Calculated properties

| Compound | Symmetry | Theory | Remark | Result |
|---|---|---|---|---|
| ordered RbCd0.5Zn0.5F3 | Fm-3m, #225 | AM05 | doubtful | hole effective mass m_h* harmonically averaged over directions 1.067 mₑ |
| Ba2GaO3Cl | P4/nmm, #129 | r²SCAN+D3(BJ) | - | hole effective mass m_h* harmonically averaged over directions 1.686 mₑ |
| AuAlSeS | P-1, #2 | PBEsol+D3 | - | hole effective mass m_h* harmonically averaged over directions 0.452 mₑ |
| LiCu3TiTe4 | P-43m, #215 | HLE16 | - | hole effective mass m_h* harmonically averaged over directions 0.664 mₑ |
| RbKBaSrCl6 | R3 | DFT (LDA) | - | hole effective mass m_h* harmonically averaged over directions 1.391 mₑ |
| RbK4AuP2 | R-3m, #166 | DFT (r2SCAN) | doubtful | hole effective mass m_h* harmonically averaged over directions 1.048 mₑ |
| CuGaSeS | Cc, #9 | r²SCAN+D3(BJ)-ATM | - | hole effective mass m_h* harmonically averaged over directions 0.341 mₑ; ΔE_mix vs. I-42d CuGaSe2 and I-42d CuGaS2 4.603 meV per atom |
| ordered Mg0.25Zn0.75Se0.5S0.25Te0.25 | Cm, #8 | DFT-PBEsol | - | hole effective mass m_h* harmonically averaged over directions 0.283 mₑ; modulus of rigidity (Hill average) 23.36 GPa; Hill-averaged Young's modulus 61.73 GPa; VRH Poisson's ratio 0.321; v_L (polycrystal) 4.347 km s⁻¹ |
| Mg2AgAlS4 | I-42m, #121 | DFT (LDA) | - | hole effective mass m_h* harmonically averaged over directions 1.800 mₑ |
| CsLi2Sb | R-3m | rMGGAC | - | hole effective mass m_h* harmonically averaged over directions 0.404 mₑ |
| InAlO3 | C2/m, #12 | BEEF-vdW | - | hole effective mass m_h* harmonically averaged over directions 2.638 mₑ |
| LiInP | P-3m1, #164 | DFT-PBEsol | - | hole effective mass m_h* harmonically averaged over directions 0.164 mₑ; modulus of rigidity (Hill average) 33.06 GPa; Hill-averaged Young's modulus 81.50 GPa; c11 99.54 GPa; c12 24.50 GPa |
| YCd2SbO6 | R3, #146 | DFT (LDA) | - | hole effective mass m_h* harmonically averaged over directions 2.701 mₑ |
| LiCaCl3 | R3c | rev-vdW-DF2 | - | hole effective mass m_h* harmonically averaged over directions 1.318 mₑ; modulus of rigidity (Hill average) 13.46 GPa; Hill-averaged Young's modulus 34.73 GPa; c11 47.58 GPa; c12 22.42 GPa; c13 17.78 GPa |
| AgHfPO5 | C2/c, #15 | DFT-PBEsol | doubtful | hole effective mass m_h* harmonically averaged over directions 3.635 mₑ |
| CaCd2ZnSe4 | R3m | DFT (r2SCAN) | - | hole effective mass m_h* harmonically averaged over directions 0.526 mₑ |